At the DFT-r2SCAN level, the (100) surface plane of Mn₄Cu₃CeO₁₂ [Im-3, no. 204] (slab: large) shows an adsorption energy of O by r2SCAN of 1.061 eV.